Simulation summary

Q: What does DFT (r2SCAN) give for CdPbCl6 [R-3]?
A: The electron effective mass is 0.55 electron masses.

Q: What does DFT (LDA) give for Ag2CdZn3Ga2S8 [P1] (at 4 GPa)?
A: The electron effective mass is 0.15 electron masses.

Q: What does WC give for orthorhombic caesium lead bromide (under biaxial strain of -1.5% in the (010) plane)?
A: The electron effective mass is 0.68 electron masses.

Task: estimate the EV93 result for C4O2Se4 [P21/c] (under biaxial strain of +0.75% in the (010) plane).
Answer: electron effective mass 2.06 electron masses